[LDA] perovskite BaTiO₃ with 1 N_O and 1 F_O substitutions in 8 formula units, zero-stress geometry with Cm symmetry, lowest-energy atomic arrangement found, axes chosen so that apc ≤ bpc ≤ cpc (remark: not checked against measurements; the cell is polar, so this may be a frozen ferroelectric's response; includes local shifts around the defects): P_ion (formal charges) = 14.3 μC/cm²
[HSE06] 4H-SiC (P63mc), La on Si's site, on the 2a site with 4 C neighbours at a mean 1.88 Å: distance between La and its nearest neighbor C in the -1 charge state = 2.30 Å, La dopant offset from the lattice site at q = -1 = 0.03 Å
[r2SCAN+rVV10//rev-vdW-DF2] reaction AlH2(EtCp)* → AlH(EtCp)* + H* on Al/Ni-terminated NiAl(110) (remark: the same calculation in rev-vdW-DF2 missed its lab check; no saddle, as the path falls straight to the products): proposed-path barrier height above the adsorbed initial state = 0.09 eV, highest energy on the proposed pathway, relative to the vapor-phase reactant = -2.65 eV
[ωB97M-V//ωB97X-D3(BJ)] gaseous GeCl3(NEtMe), name: trichloro(ethylmethylamino)germane: Cl-centred 3p character of the orbital holding the additional electron in the structurally relaxed anion = 44 %, Ge-centred 4s character of the orbital holding the additional electron in the structurally relaxed anion = 28 %, Ge-centred 4p character of the orbital holding the additional electron in the structurally relaxed anion = 17 %, RMS orbital radius of the additional electron in the relaxed negative ion = 2.2 Å
[rev-vdW-DF2] RuCp2 adsorbed on Ru(0001), with a quarter layer of O in hcp hollows (2×2), coverage 0.99 per nm², intact (remark: not checked against measurements): electronic adsorption energy ΔE_ads, exothermic negative = -0.86 eV
[r2SCAN] amorphous 2:1:1 indium-gallium-zinc oxide, O atom (bonded to 2 In and 1 Ga; 2.84 Å from the defect) at an O vacancy holding one H (charge -1; as H on metal; the missing O was bonded to 2 In and 1 Ga; nearest metals Ga at 1.5 Å, In at 1.7 Å, In at 2.3 Å, Ga at 3.8 Å and In at 3.9 Å) (remark: not checked against measurements; a learned potential made the glass; metals trap two of the electrons, and in HSE06 such forms are almost never as stable as charge +1; without the cell's charged background, about 0.2 eV higher per unit of positive charge; with the core hole its sign may differ): O 1s binding energy shift without final-state effects, relative to the O average in the defect-free film = -0.27 eV, initial-state O 1s core-level shift (CLS) from the same atom's binding energy in the pristine structure = -0.06 eV
[r2SCAN] amorphous indium gallium zinc oxide (In:Ga:Zn = 3:1:1 in atomic ratio) with interstitial hydrogen, charge -1, H bonded to an O whose neighbours are Zn at 2.07 Å, Zn at 2.24 Å, In at 2.27 Å, next O at 1.79 Å from the H (remark: a learned potential made the glass; this method's wavenumbers just missed their lab check): O-H stretching vibration wavenumber without anharmonic correction = 3381 1/cm, O–H distance = 0.982 Å, QTAIM charge of H = 0.58 e
[r2SCAN] non-crystalline Ga₂O₃, O atom (bonded to 4 Ga; 3.92 Å from the defect) at an O vacancy holding one H (charge +1; as H on metal; the missing O was bonded to 4 Ga; nearest metals Ga at 1.8 Å, Ga at 2.1 Å, Ga at 2.2 Å, Ga at 2.3 Å and Ga at 3.4 Å) (remark: such values missed their lab check; a learned potential made the glass; the sign means little, as η is near 1): ¹⁷O QCC (C_Q) = 2.08 MHz, η (EFG) = 0.99
[RPBE//rev-vdW-DF2] CH₂CNHC(ads) → CH₂CNC(ads) + H(ads) on the Rh(111) surface: activation energy from the adsorbed reactant = 1.34 eV
[rev-vdW-DF2] the reaction SiH3Br* → SiH3* + Br* on Si-terminated Mo5Si3(110) (remark: this method missed its lab check; the barrier may be too low, as DFT didn't follow the whole path; it probably has a faster way to split): activation energy from the adsorbed reactant = 0.53 eV, transition-state energy relative to the gas-phase reactant = -0.82 eV
[PBEsol ΔSCF on r2SCAN+rVV10 geometries] TiN(111), with a full layer of O in the places of the next N, and H on one O in three, O atom (bonded to O, and to Ti of the surface; accepting an H bond from O; one of 2 alike) of intact adsorbed O3, coverage 1.08 per nm² (remark: its lab check passed, but had no case like this; an idealized termination; at best metastable, as a reacted form is lower; a bond of the surface opens): O 1s BE (vs. EF, one-point calibration to experiment) = 531.37 eV
[HSE06-D3(BJ)//r2SCAN+rVV10] SiO₂ (amorphous, free surface OH: 1.4 nm⁻²), etch step (*O)3Si(OH) + HF(g) + HF(g) → (*O)3SiF + HF(g) + H2O(g) (HF replacing OH, with a second HF as the proton's relay), Si site with initial Si-O bond lengths of 1.62, 1.63, 1.65 and 1.66 Å, cleavage of the 1.62 Å bond, 1.45 nm² surface cell (remark: r2SCAN+rVV10 missed its lab check on barriers; a higher saddle may lie on the way; one patch of a glass that a learned potential made; one site of one small amorphous model; the surface is metastable, as it has a lower form): Ea (from the adsorbed state) = 1.04 eV, transition state energy ETS referenced to the free reactants = -0.23 eV, transition-state energy relative to the adsorbed products = 0.60 eV, effective barrier (largest energy rise from an earlier to a later state along the pathway, including desorption) = 1.05 eV
[LAK on r2SCAN geometries] amorphous In-Ga-Zn oxide (In:Ga:Zn = 1:1:2), Zn atom (bonded to 4 O at 1.94 to 2.09 Å), defect-free, quenched sample 2 (remark: such values missed their lab check; a learned potential made the glass): ⁶⁷Zn quadrupole coupling constant (C_Q) = 31.2 MHz
[LAK ΔSCF on r2SCAN geometries] amorphous In-Ga-Zn oxide (In:Ga:Zn = 2:1:2), Zn atom (neighbours O at 1.93, 1.97, 2.04 and 2.04 Å; nearest metal Zn at 2.97 Å; 3.81 Å from the defect) at an O vacancy (charge +2; the missing O was bonded to 2 Ga and 1 Zn; nearest metals Zn at 2.1 Å, Ga at 2.3 Å, Ga at 2.8 Å, Zn at 3.1 Å and In at 3.1 Å) (remark: not checked against measurements; a learned potential made the glass; without the cell's charged background, about 0.2 eV higher per unit of positive charge): ΔBE(Zn 2p) relative to the Zn mean in the defect-free film = -0.19 eV
[r2SCAN on r2SCAN+rVV10 geometries] wurtzite GaN with a V_Ga–O_N pair at the 180° (101̄0) domain boundary, inversion boundary IDB* with zigzag structure, defect charge state -2, located at (0.333, 0.667, 0) and (-0.333, 0.333, 0) of the paraelectric parent cell, periodic wall area 99 Å² per defect, wall moved without bending (remark: not checked against measurements; uncorrected for its images' field, which can attract the wall): overall activation energy for the domain wall to cross the defect, easier direction = 4.112 eV, Ea for domain-wall motion past the defect (overall, hard direction) = 4.198 eV
[LAK on r2SCAN geometries] amorphous InGaZnO4 of low density (5.53 g/cm³), In atom (neighbours O at 2.06, 2.08, 2.18 and 2.25 Å; nearest metal In at 3.05 Å; 1.88 Å from the defect) at an O vacancy (charge +1; the missing O was bonded to 2 In and 1 Ga; nearest metals In at 1.9 Å, In at 2.2 Å, Ga at 2.9 Å, Ga at 3.2 Å and Zn at 3.2 Å) (remark: not checked against measurements; a learned potential made the glass; the isotropic part lacks core polarization; this form is never the stable one in HSE06): a_iso(¹¹⁵In) = 1562 MHz, ¹¹⁵In hyperfine interaction along the principal axis of weakest coupling = 1485 MHz, ¹¹⁵In hyperfine interaction along the principal axis of second-strongest coupling = 1490 MHz, strongest principal hyperfine coupling to the indium-115 nucleus = 1712 MHz
[r2SCAN on HSE06 geometries] diamond cubic Si (Fd3̄m), Caᵢ defect, charge +1, spin 1/2, about C3v symmetry, nucleus: Ca with 10 Si at 2.55 to 2.83 Å, part of the defect and with the most spin (remark: probably depends on the cell's size): ⁴³Ca quadrupolar coupling constant CQ = 0.31 MHz, net spin within the atom's Voronoi cell = 0.068 electrons
[r2SCAN] amorphous 1:4:1 indium-gallium-zinc oxide, O atom (bonded to 1 In and 2 Ga; 3.43 Å from the defect) at an O vacancy holding two H (charge +2; as one H on metal and a hydroxyl; the missing O was bonded to 3 Ga; nearest metals Ga at 1.8 Å, Ga at 2.4 Å, Ga at 2.8 Å, Ga at 2.9 Å and Ga at 3.1 Å) (remark: such values missed their lab check; a learned potential made the glass; the sign means little, as η is near 1): ¹⁷O QCC (C_Q) = 4.42 MHz, η (EFG) = 0.98
[ωB97M-V//PBE0-D3(BJ)] gas-phase reaction S(OiPr)2 → S(OH)(OiPr) + propene (remark: not checked against measurements): reaction enthalpy at 298 K = 76.6 kJ/mol, ΔG_rxn at 298 K and 1 bar = 20 kJ/mol, ΔG_rxn at 500 K and 1 bar = -20 kJ/mol, ΔG_rxn at 700 K and 1 bar = -59 kJ/mol
[LAK on r2SCAN geometries] a-In-Zn-O (cation ratio In:Zn = 1:3), Zn atom (bonded to 5 O; 3.78 Å from the defect) at an O vacancy holding one H (charge -1; as H on metal; the missing O was bonded to 2 In and 2 Zn; nearest metals Zn at 1.8 Å, In at 2.0 Å, In at 2.3 Å, Zn at 2.4 Å and Zn at 3.3 Å) (remark: such values missed their lab check; a learned potential made the glass; it may ionize in a larger cell; metals trap two of the electrons, and in HSE06 such forms are almost never as stable as charge +1): ⁶⁷Zn quadrupole coupling constant (C_Q) = -20.1 MHz
[rev-vdW-DF2//r2SCAN+rVV10] clean surface of amorphous HfO₂, etch step *Hf + *OH + HBr(g) → *Hf-Br + H2O(g) (HBr turning OH into H2O; once the site has reacted with 1 HBr), 1.19 nm² surface cell (remark: not checked against measurements; a better way to the gas may need less; one patch of a glass that a learned potential made): desorption energy (E_des) of the gas-phase product = 0.73 eV
[r2SCAN-D4/SMD//B3LYP-D4] aqueous-phase HOCl oxidation of the SiH(SiH₃)₂-SiH₃ cluster model of Si at its Si-Si bond, etchant conc. 1 M, single-step oxidation, 3 added explicit H₂O (remark: this method missed its lab check): G(reactant complex) − G(separated reactants) at 25 °C = 30.1 kJ/mol, Gibbs energy of the transition state relative to the separated reactants (2 Si-O bonds form, Si-Si breaks and O-Cl breaks, 25 °C) = 67.0 kJ/mol, Gibbs free energy change from the separated reactants to the product complex at 25 °C = -376.7 kJ/mol
[PBE0-D3(BJ)//ωB97X-D3(BJ)] gaseous AlMe(AsH3), name: (arsine)(methyl)aluminium (remark: not checked against measurements): VIE = 7.06 eV, adiabatic ionisation energy = 6.59 eV
[CCSD(T)//ωB97X-D3(BJ)] gas-phase dissociative electron attachment e⁻ + EtPO3H2 → CH3CH2PO2OH + H⁻, parent molecule: ethylphosphonic acid (remark: not checked against measurements): thermodynamic threshold (T = 0 K) = 4.19 eV